DFT results

At the ωB97X-D3(BJ) level, the reactant complex of the gas-phase ligand exchange GaF3 + SiH(CH3)3 → GaHF2 + SiF(CH3)3 (singlet) shows a ΔS with respect to the free reactants at 298 K and 1 bar of -136.8 J/(mol K), a Ga···Si separation in the additional bonding contact between the reactants of 2.99 Å, a Ga-Si MBO (additional reactant–reactant bond) of 0.15 and a net charge of the first reactant fragment from Hirshfeld population analysis of -0.27 e.
At the ωB97X-D3(BJ) level, the complex between the products Ga(CH2)(CH3)2 and OH of the gas-phase Ga(CH3)3 + O abstraction reaction (triplet) shows a ΔS with respect to the free reactants at 298 K and 1 bar of -83.2 J/(mol K), a Ga···O separation in the additional bonding contact between the reactants of 1.81 Å, a Ga-O MBO (additional reactant–reactant bond) of 1.08, a net charge of the first reactant fragment from Hirshfeld population analysis of 0.42 e and a N_α − N_β on the first reactant fragment of 1.95.
At the ωB97X-D3(BJ) level, the entrance complex for the ZrF3 + SiCl3F abstraction channel of the gas-phase ZrF4 + SiCl3 reaction (doublet) shows a ΔS with respect to the free reactants at 298 K and 1 bar of -138.8 J/(mol K), a Zr···Cl separation in the additional bonding contact between the reactants of 2.91 Å, a Zr-Cl MBO (additional reactant–reactant bond) of 0.22, a net charge of the first reactant fragment from Hirshfeld population analysis of -0.18 e and a N_α − N_β on the first reactant fragment of 0.03.
According to ωB97X-D3(BJ), the product complex for the gas-phase ligand-exchange reaction HfI4 + Al(C2H5)3 → Hf(C2H5)I3 + Al(C2H5)2I (singlet) has a ΔS with respect to the free reactants at 298 K and 1 bar of -184.9 J/(mol K), a Hf···C separation in the additional bonding contact between the reactants of 2.65 Å, a Hf-C MBO (additional reactant–reactant bond) of 0.21, a Hf···H separation in the additional bonding contact between the reactants of 2.29 Å, a Hf-H MBO (additional reactant–reactant bond) of 0.16 and an I···Al separation in the additional bonding contact between the reactants of 2.64 Å.
According to ωB97X-D3(BJ), the reactant complex of the gas-phase ligand exchange MoCp2Cl2 + AlCl3 → MoCpCl3 + AlCpCl2 (singlet) (remark: spin-contaminated) has a ΔS with respect to the free reactants at 298 K and 1 bar of -188.8 J/(mol K), a Cl···Al separation in the additional bonding contact between the reactants of 2.25 Å, a Cl-Al MBO (additional reactant–reactant bond) of 0.73 and a net charge of the first reactant fragment from Hirshfeld population analysis of 0.39 e.
According to ωB97X-D3(BJ), the TiCl3···GeH3Cl product complex formed by gas-phase abstraction from TiCl4 by GeH3 (doublet) has a ΔS with respect to the free reactants at 298 K and 1 bar of -121.1 J/(mol K), a net charge of the first reactant fragment from Hirshfeld population analysis of -0.30 e and a N_α − N_β on the first reactant fragment of 0.99.
According to ωB97X-D3(BJ), the product complex of the gas-phase abstraction Pt(CH3)2(cod) + O → Pt(CH2)(CH3)(cod) + OH (triplet; cod: 1,5-cyclooctadiene) has a ΔS with respect to the free reactants at 298 K and 1 bar of -103.2 J/(mol K), a Pt···O separation in the additional bonding contact between the reactants of 2.16 Å, a Pt-O MBO (additional reactant–reactant bond) of 0.75, a net charge of the first reactant fragment from Hirshfeld population analysis of 0.40 e and a N_α − N_β on the first reactant fragment of 1.66.
At the ωB97X-D3(BJ) level, the entrance complex for the Ga(CH3CH)(C2H5)2 + CHF3 abstraction channel of the gas-phase Ga(C2H5)3 + CF3 reaction (doublet) shows a ΔS with respect to the free reactants at 298 K and 1 bar of -152.6 J/(mol K), a Ga···C separation in the additional bonding contact between the reactants of 2.05 Å, a Ga-C MBO (additional reactant–reactant bond) of 0.83, a net charge of the first reactant fragment from Hirshfeld population analysis of 0.27 e and a N_α − N_β on the first reactant fragment of 0.98.